According to HSE, Y₃Co (0 0 1) (Pnma) (15.4 Å thick film) (remark: doubtful: it includes the strain energy of another functional's geometry) has an E_surf of 1.16 J/m^2.
At the GGA-PBEsol level, Ni₂SnSb (112̄0) (P6̄m2) (3.9 Å thick film) shows an E_surf of 1.14 J/m^2.
When Ag (Fm-3m) is measured, the mean surface energy is 1.14 J/m² (crystal-vapour). At the EAM (force field) level, Ag (3 1 1) (Fm3̄m) (15.9 Å thick film) shows an E_surf of 0.76 J/m^2.
According to MACE-MPA-0 (machine-learned potential), AgCoF₄ (0 1 0) (Cmmm) (10.9 Å thick film) (remark: not the ground state) has an E_surf of 0.09 J/m^2.
According to PET-OMat-S (machine-learned potential), LaCoNiP₂ (1 0 0) (I4̄m2) (5.7 Å thick film) has an E_surf of 1.17 J/m^2.
At the SevenNet-l3i5+D3(BJ) (machine-learned potential) level, the (110) surface of BeSiSb2 (I-42d) (12.3 Å film) shows an E_surf of 0.84 J/m^2.
At the HSE level, the (010) surface of Pd6AuSb2 (C2/m) (8.3 Å film) (remark: doubtful: it includes the strain energy of another functional's geometry) shows an E_surf of 1.09 J/m^2.
According to HSE, W₅Mo₇ (1 0 0) (C2/m) (13.3 Å thick film) (remark: doubtful: it includes the strain energy of another functional's geometry) has an E_surf of 3.49 J/m^2.